Tb2HfN2S2 (Cmce), gap: HSE06, wavelength: 589, thickness: 500 | an independent-particle absorption spectrum (r2SCAN, shifted to HSE06's gap) (remark: 4f levels left out) | theoretical absorption onset relative to the band gap 0.61 eV | refractive index at 589 nm 2.81 | 589 nm birefringence 0.090
LuOF (R-3m) | HSE06 hybrid DFT | theoretical direct gap Eg^dir 6.58 eV
LiTl3Cl6(0001) surface (R-3) | r2SCAN+rVV10 | semi-local DFT electron affinity (EA) 5.17 eV | semi-local DFT ionization potential (IP) 7.19 eV
protactinium mononitride (Fm-3m) | DFT (PBE) | density ρ 13.39 g cm⁻³ | energy above the lowest-energy combination of other phases -204 meV/atom | E_coh per atom 7.74 eV atom⁻¹ | N(EF) 0.61 per eV per atom
LaPt3 (Pm-3m) | r2SCAN+rVV10 | total magnetic moment per atom 0.00 Bohr magnetons per atom
SrAl2Se4 (Cccm) | r2SCAN+rVV10 | E_form -1.47 eV atom⁻¹
tetragonal Mo2B (I4/mcm), (211) surface | r2SCAN+rVV10 | electron work function 4.78 eV
InP: InP with 1 Mg, 1 P and 1 Zn added, and 2 In removed, in charge state −1, structure 3b5b6f | PBEsol | ΔE vs. initial structure -0.36 eV